Calculated properties

Crystal; Space group; Case; Theory; Remark; Result
reaction Ni(CH2CHCH2)(Cp)* → Ni(CH2CHCH)(Cp)* + H* on Ni/Si-terminated NiSi(111) precovered with 3.5 CH3 per nm²; -; in-plane cell area 1.16 nm²; r²SCAN+rVV10//rev-vdW-DF2; "the same calculation in rev-vdW-DF2 missed its lab check on clean surfaces' barriers; the layer rearranges into a higher form than its reference, and a lower one may exist; DFT didn't follow the whole path; it binds differently on the clean surface"; ΔΔE_TS (covered − clean, each vs. gas phase) 0.60 eV
2H-WS2; P63/mmc; N on S's site next to a vacancy of S, 2H polytype, at the measured lattice, charge -1, C1 symmetry, local vibrational mode: the 2nd highest of 4; RPBE; -; ν_harm 590 cm⁻¹
monoclinic HfO2; P21/c, no. 14; Nb-Zr pair (Nb_Hf–Zr_Hf), charge 0, spin 1/2, about C1 symmetry, nucleus: Zr with 7 O at 2.04 to 2.27 Å, part of the defect, 3.92 Å from the atom with the most spin; HSE06; "hardly checked against measurements for such a metal; the isotropic part lacks core polarization"; ⁹¹Zr dipolar hyperfine term T (A∥ = a_iso + 2T) -0.53 MHz
Y2O3(111) (bixbyite, clean surface); -; F atom (bonded to 3 Y of the surface) of reacted MoF6 (split into F5Mo (on O and Y) and F (on Y)), at a coverage of 0.52/nm²; PBEsol ΔSCF on r²SCAN+rVV10 geometries; "its lab check passed, but had no case like this; other products may be lower"; F 1s binding energy (referenced to the vacuum level of the adsorbate-free surface, calibrated to one measured line) 688.72 eV